## ThB2C (space group R-3m, no. 166), (01-15)-oriented surface
PBEsol results
specific surface energy: 2.10 J m-2

## Ga2GeSe (space group P-4m2, no. 115), (101)-oriented surface
r²SCAN+rVV10 results
remark: may be polar
specific surface energy: 0.92 J m-2

## MgCoNi (space group Amm2), (100) surface
r2SCAN results
specific surface energy: 1.83 J m-2

## Ta3Al (space group Pm-3n, no. 223), (210)-oriented surface
r²SCAN+rVV10 results
specific surface energy: 2.67 J m-2

## HgCd3Te4 (space group P-43m), (100) surface
r²SCAN+rVV10 results
specific surface energy: 0.44 J m-2

## TiPtZn2 (space group Fm-3m, no. 225), (311)-oriented surface
r2SCAN results
specific surface energy: 1.64 J m-2

## Au5InSi (space group P4/mmm, no. 123), (112)-oriented surface
r2SCAN results
specific surface energy: 0.67 J m-2

## Pd5HgSb (space group P4/mmm, no. 123), (001)-oriented surface
r2SCAN results
specific surface energy: 1.21 J m-2

## LiGdCu2Sb2 (space group P3m1), (0001) surface
r2SCAN results
specific surface energy: 0.51 J m-2

## Cr3GaN (space group P-4m2, no. 115), (001)-oriented surface
r2SCAN results
specific surface energy: 1.56 J m-2

## AgMg2AlTe4 (space group I-42m, no. 121), (001)-oriented surface
r²SCAN+rVV10 results
specific surface energy: 0.53 J m-2

## monoclinic Cu2GeS3 (space group Cc, no. 9), (13-1)-oriented surface
r²SCAN+rVV10 results
remark: may be polar
specific surface energy: 0.62 J m-2

## Sr3PbNiO6 (space group R-3c), (10-11) surface
r2SCAN results
remark: may be polar
specific surface energy: 1.04 J m-2

## Cu2ZnIn2S5 (space group Cm, no. 8), (100)-oriented surface
r²SCAN+rVV10 results
remark: may be polar
specific surface energy: 0.84 J m-2

## Cs3Tb2Br9 (space group R-3c, no. 167), (10-11)-oriented surface
r²SCAN+rVV10 results
specific surface energy: 0.20 J m-2

## anatase-type ZrO2, (101)-oriented surface
r2SCAN results
specific surface energy: 0.97 J m-2
experiment: ZrO2 (phase not stated): mean surface energy = 0.6 J/m²